* Cu(S) solid solution: r2SCAN rate of change of γ_SF with solute content -9.20 mJ/m² per at.%, pure-metal stacking-fault energy 51.1 mJ/m², volume change per dissolved impurity atom 3.91 Å3
* Cu(W) solid solution: r2SCAN rate of change of γ_SF with solute content -0.229 mJ/m² per at.%, pure-metal stacking-fault energy 51.1 mJ/m², volume change per dissolved impurity atom 5.81 Å3
* Cu(Mg) solid solution: r2SCAN rate of change of γ_SF with solute content -2.79 mJ/m² per at.%, pure-metal stacking-fault energy 51.1 mJ/m², volume change per dissolved impurity atom 5.38 Å3
* Cu(V) solid solution: r2SCAN rate of change of γ_SF with solute content 0.309 mJ/m² per at.%, pure-metal stacking-fault energy 51.1 mJ/m², volume change per dissolved impurity atom 3.91 Å3